unsupported 6-cation-layer ZrO2 (001) slab cleaved from the antipolar Pbca phase, indices referred to a 10.1 × 5.3 × 5.1 Å cell, clean surfaces, 2 La substituting for Zr and 1 O vacancy per 53 Å² surface cell, dopants in the top cation layer by r2SCAN+rVV10 (remark: this method missed its lab check; the doped film is only metastable with the dopants in the middle) -> energy change on moving La from the middle of the film to the given site (negative if favorable) -1.234 eV per La